{"formula": "Ge3SiO8", "sg": "No. 12", "case": "+2% uniaxial strain along [001], other dimensions held", "xc": "LAK", "harmonic average of the effective mass of holes over crystal directions [m_e]": 1.373, "E(ε) − E(0) [meV per atom]": 3.047, "applied uniaxial stress (σ > 0 for tension) [GPa]": 7.166}
{"formula": "ScPb2TaO6", "sg": "No. 25", "case": "-3% uniaxial strain along [100]", "xc": "mBJ", "remark": "doubtful", "harmonic average of the effective mass of holes over crystal directions [m_e]": 0.625}
{"formula": "Mg3ZnS2Se2", "sg": "No. 139", "case": "+2.25% uniaxial strain along [100]", "xc": "DFT-PBE", "remark": "doubtful: the gap is so narrow that the bands may be inverted", "harmonic average of the effective mass of holes over crystal directions [m_e]": 0.428}
{"formula": "WMoS4", "sg": "No. 6", "case": "+2.25% biaxial strain in the (001) plane", "xc": "DFT (LDA)", "harmonic average of the effective mass of holes over crystal directions [m_e]": 0.583}